r²SCAN on r²SCAN+rVV10 geometries predicts that a free-standing (100) slab of antipolar orthorhombic (Pbca) HfO2 with 6 cation layers (indexed on a 10.0 × 5.2 × 5.0 Å cell, at +3% biaxial strain, bare) (remark: not checked against measurements) has a total energy of the uncleaved crystal at matching strain relative to that of undeformed monoclinic bulk (space group P21/c) of 114.2 meV per cation.
r²SCAN on r²SCAN+rVV10 geometries predicts that a freestanding (001)-oriented ZrO2 thin film 6 cation layers thick, cut from the ferroelectric orthorhombic Pca2_1 phase (polar axis c, at +3% biaxial strain, with 1 × (OH⁻ added on the positive face and H⁺ added on the negative face) per 28 Å² cell) (remark: not checked against measurements) has a total energy of the uncleaved crystal at matching strain relative to that of undeformed monoclinic bulk (space group P21/c) of 112.7 meV per cation.